(100) SrIr₂SnSb surface (P4/nmm), film 6.6 angstroms in thickness by r²SCAN+SOC (remark: doubtful: it includes the strain energy of another functional's geometry) → surface energy 0.98 J/m^2
CaMgAgGa (F-43m), (110) surface, 7.3 Å film by DFT (LDA) (remark: doubtful: it includes the strain energy of another functional's geometry) → surface energy 0.90 J/m^2